Simulation summary

Task: estimate the r2SCAN-D4//ωB97X-D3(BJ) result for the reactant complex for gas-phase oxidative addition of CH3OH to MoCl4 to give MoH(CH3O)Cl4 (in the S = 1 spin state) (remark: not checked against measurements).
Answer: relative enthalpy ΔH at 298 K (isolated reactants taken as zero) -71.5 kJ mol⁻¹

Task: estimate the HISS + transition-state theory with a kT/h prefactor result for an O vacancy near the interface of amorphous ZrO2 on amorphous Al2O3 (0.9 Å into the amorphous Al2O3 from interface 1, total charge +1, reaction: H in the O vacancy → the vacancy + H on a nearby anion) (remark: one path at one site in one model; the products have a lower arrangement; not checked against measurements).
Answer: log10 of the backward rate constant in s⁻¹, including ZPE correction, at 125 °C 6.0 and log10 of the backward rate constant in s⁻¹, including ZPE correction, at 400 °C 9.0

Q: What does ωB97M-V/SMD//B3LYP-D4 with 12 explicit outer waters and a learned potential's vibrations give for the aqueous conversion of [Si(C6H6O7)(OH)2(H2O)] (trigonal bipyramidal, singlet, ligand bound by 1 alcohol O and 1 carboxyl O, protonated at carboxyl O ×2) to [Si(C6H6O7)(OH)2] (tetrahedral, singlet, ligand bound by 1 alcohol O and 1 carboxyl O, protonated at carboxyl O ×2) (balanced by liquid water; ligand, in any protonation state: citrate) (remark: not checked against measurements; unsure by about 10 kJ/mol)?
A: The standard Gibbs free energy change at 25 °C is 26.0 kJ mol⁻¹.

Task: estimate the rev-vdW-DF2 result for RuH(PF2)(PF3)2/Ru(0001).
Answer: net atoms-in-molecules (AIM) charge of the adsorbate -0.38 e, work function shift on adsorption at 1 adsorbate per 1.59 nm² 0.41 eV and highest harmonic vibrational frequency of the adsorbate 1353 1/cm

Task: estimate the r2SCAN ΔSCF on r2SCAN+rVV10 geometries result for a C atom (in C4H10Ga; bonded to 3 H and C; one of 2 alike) of reacted GaEt3 (split into C4H10Ga (on O) and C2H5 (on Mo)) on O(2×1)/Mo(110) with threefold-hollow adsorption at θ_O = 0.5 (θ = 0.89 nm⁻²) (remark: not checked against measurements; other products may be lower).
Answer: initial-state part of the C 1s shift (relative to C bonded to 3 H and C in gaseous GaEt3, after adding the adsorbate-free surface's work function) 1.15 eV

Q: What does RPBE//rev-vdW-DF2 give for AlF/CoAl(110) with mixed Al/Co termination (remark: the same calculation in rev-vdW-DF2 missed its lab check on binding energies)?
A: The ΔG_ads (harmonic approximation, 200 °C, 10 Pa) is -1.37 eV, the ΔG_ads (harmonic approximation, 300 °C, 10 Pa) is -1.14 eV and the ΔG_ads (harmonic approximation, 400 °C, 10 Pa) is -0.91 eV.

Task: estimate the r2SCAN with HSE06 band edges result for interstitial Ti in rhombohedral LaAlO3 (space group R-3c) (with the pure elements as reservoirs) (remark: a lower state may be missing; the guest may have taken a host atom's site; not checked against measurements).
Answer: energy of defect formation with the Fermi level at the gap centre 3.72 eV and energetically most favorable charge state, Fermi level halfway between VBM and CBM 4 e

Q: What does transition-state theory on RPBE//r2SCAN+rVV10 give for the etch step (*N)2(*NH)TiF + H2O(g) → (*N)2TiF(OH)···*NH2 (H2O adding across the Ti-N back bond (to *NH); Ti in place of the reacting Si atom) on β-Si3N4(0001) with a mixed termination of 6.0 NH2 nm⁻² and 6.0 NH nm⁻² (cell area 1.50 nm²) (remark: r2SCAN+rVV10 missed its lab check on barriers)?
A: The log₁₀ of the barrier-crossing rate (s⁻¹ per free site) from the gas phase at 25 °C and 1 Torr is -13.5, the log₁₀ of the barrier-crossing rate (s⁻¹ per free site) from the gas phase at 250 °C and 1 Torr is -7.0, the log₁₀ of the barrier-crossing rate (s⁻¹ per free site) from the gas phase at 600 °C and 1 Torr is -3.5, the log10 of the elementary-step rate constant in s⁻¹ from the adsorbed state at T = 25 °C is -6.9 and the log10 of the elementary-step rate constant in s⁻¹ from the adsorbed state at T = 250 °C is 0.9.

Task: estimate the GGA-PBEsol result for the band of the O-H stretch of hydrogen-bonded OH bonded to Si (the lower in wavenumber of 2 such; one mode per cell) at the reacting site before the step O-SiHCl2* + H2O → O-SiHCl(OH)* + HCl (earlier: SiHCl3 binds at O-H and loses Cl as HCl) on amorphous SiO2 with 4.1 OH per nm² (1.5 nm² cell) (remark: such values missed their lab check in r2SCAN+rVV10; one small patch, and a learned potential made the glass).
Answer: wave number (harmonic) 3137 1/cm

Task: estimate the harmonic transition-state theory on rev-vdW-DF2 result for the surface reaction Rh(CH2CHCH2)_ads → Rh(CH2CHCH)_ads + H_ads on single-crystal Rh(211) (remark: this method missed its lab check on barriers).
Answer: log10 of the forward rate constant in s⁻¹ at 200 °C 9.3, log10 of the forward rate constant in s⁻¹ at 300 °C 9.9, log10 of the forward rate constant in s⁻¹ at 400 °C 10.3 and log₁₀(k_−1/s⁻¹), reverse step, per site with θ = 1 for each reacting adsorbate, T = 300 °C 8.8

Q: What does harmonic transition-state theory on r2SCAN+rVV10//rev-vdW-DF2 give for the Al(C2H5)3* + TiF4* ⟶ Al(C2H5)3F* + TiF3* step at the Al-terminated γ-TiAl (110) slab (remark: the same calculation in rev-vdW-DF2 missed its lab check on barriers; the energy of spin polarization is rev-vdW-DF2's; a lower minimum than the products' lies just after the saddle; only an estimate, as no saddle converged; the slab's lower magnetic state isn't used)?
A: The log₁₀(k_−1/s⁻¹), reverse step, per site with θ = 1 for each reacting adsorbate, T = 300 °C is 9.3.

Q: What does HSE06 on r2SCAN geometries give for an O atom (bonded to 1 In and 3 Zn; 3.26 Å from the defect) at an O vacancy (charge +2; the missing O was bonded to 1 In, 1 Ga and 2 Zn; nearest metals In at 2.4 Å, Zn at 2.4 Å, Ga at 2.6 Å, Zn at 3.0 Å and Zn at 3.2 Å) in non-crystalline InGaZnO4 formed by cooling at 270 kelvin per picosecond (remark: such values missed their lab check; a learned potential made the glass; the sign means little, as η is near 1)?
A: The C_Q (e²qQ/h) of ¹⁷O is -2.28 MHz.

Task: estimate the r2SCAN+rVV10 result for Pd5/Cu(111) (most stable configuration found, no reaction with the surface) (remark: this method missed its lab check).
Answer: energy per atom to break the cluster up completely into isolated adatoms on the surface 0.44 eV, per-atom atomisation energy of the adsorbed cluster into gas-phase atoms, leaving the clean slab 3.99 eV and binding energy relative to separate adsorbed clusters of 3 and 2 atoms (positive if bound) 0.93 eV

Q: What does PBEsol on r2SCAN geometries give for nickel hopping between interstitial positions in tantalum carbide (TaC) (space group Fm-3m) (remark: not checked against measurements)?
A: The E_m (3D) is 2.65 eV and the dissolution energy of Ni at the rate-limiting saddle point (reference: bulk nickel) is 7.26 eV.

Q: What does DFT-LDA give for tetragonal (P42/nmc) Hf0.5Zr0.5O2 with Zn on 6.25% of the cation sites and compensating vacancies on 3.12% of the O sites (stress-free, one quasi-random Hf15Zr15Zn2O62 cell) (remark: not checked against measurements)?
A: The min(a_pc, b_pc, c_pc) is 5.018 angstrom, the second-longest pseudocubic lattice parameter is 5.025 angstrom and the longest cell edge in the pseudocubic setting is 5.091 angstrom.

Task: estimate the HSE result for a Se_N center in sinoite (disilicon dinitride oxide).
Answer: closest selenium–silicon distance, charge state +1 2.21 angstrom, distance of the Se atom from the lattice site, charge +1 0.94 angstrom, closest selenium–silicon distance, charge state -1 2.19 angstrom, distance of the Se atom from the lattice site, charge -1 2.28 angstrom, closest selenium–silicon distance, charge state -3 2.42 angstrom and distance of the Se atom from the lattice site, charge -3 2.22 angstrom

Task: estimate the B2GP-PLYP-D3(BJ)//ωB97X-D3(BJ) result for dissociative electron attachment to gas-phase SiCl2(SH) yielding SiCl(SH)⁻ + Cl (remark: not checked against measurements).
Answer: thermodynamic threshold energy at 0 K 1.88 eV

Task: estimate the GGA-PBEsol result for S at the coincidence-site-lattice interface Ir(111)/bcc Ta(110) (solute coverage 1 atom per 0.77 nm², 6:5 coincidence cell, 19.5° rotation, Ta strained 0.8% and -1.3%) (remark: the same calculation in r2SCAN missed its lab check; an idealized interface, with no sites tried inside the Ta; the conductor would break within itself first).
Answer: Rice-Wang strengthening energy per solute atom (positive = strengthening, negative = embrittling), solute remaining on the Ta surface -4.27 eV

Task: estimate the DD-RSH-CAM result for a B_i center in cristobalite-like germanium diselenide (space group I-42d) (remark: a lower state may be missing; the guest may have taken a host atom's site; a charge may not be stable; this method missed its lab check).
Answer: charge-state transition level (3+/2+) referenced to the VBM 0.22 eV and charge-state transition level (3+/2+) under the CBM 2.66 eV

Q: What does optB88-vdW//rev-vdW-DF2 give for the reaction W((CH3)3CN)2(N(CH3)2)2* → W((CH3)3CN)2(CH3NCH2)(N(CH3)2)* + H* on W(110) (remark: the same calculation in rev-vdW-DF2 missed its lab check)?
A: The E_TS − E_IS, with the adsorbed reactant as initial state is 0.70 eV and the E_TS relative to the gas-phase reactant is -3.91 eV.

Q: What does ωB97X-D3(BJ) give for the transition state of the gas-phase oxidative addition Ir(C2H4)Cp + H2O → IrH(C2H4)Cp(OH) (on the S = 0 spin surface)?
A: The distance between the O and H atoms of the bond being broken is 1.37 angstrom, the MBO of the breaking O–H bond is 0.36, the forming Ir–O bond length is 2.13 angstrom, the Mayer's bond order for the nascent iridium-oxygen bond is 0.50, the forming Ir–H bond length is 1.63 angstrom and the Mayer's bond order for the nascent iridium-hydrogen bond is 0.59.

Q: What does PBE0-D3(BJ) give for the gas-phase reaction ZnHEt → ZnH2 + C2H4?
A: The modulus of the imaginary harmonic frequency of the transition structure is 831 1/cm, the length of the C-H bond being cleaved at the first-order saddle point is 1.677 angstrom, the length of the Zn-C bond being cleaved at the first-order saddle point is 2.091 angstrom and the Zn···H separation in the TS structure for the nascent bond is 1.657 angstrom.

Task: estimate the ωB97M-V with measured sublimation enthalpies and rev-vdW-DF2's formation energy of the solid result for the reaction 2 RuH2(PF3)4(g) + Si3H8(g) → Ru2Si3(s) + 8 PF3(g) + 6 H2(g) (remark: this method missed its lab check).
Answer: reaction enthalpy at 298 K 0.03 eV

Q: What does r²SCAN give for interstitial Be in amorphous Ta36Si14N50 (atom relaxed after insertion at the largest voids, unweighted mean over sites) (remark: not checked against measurements; a learned potential made the glass; the glass settled further at some sites)?
A: The heat of solution relative to bulk Be is -0.55 eV.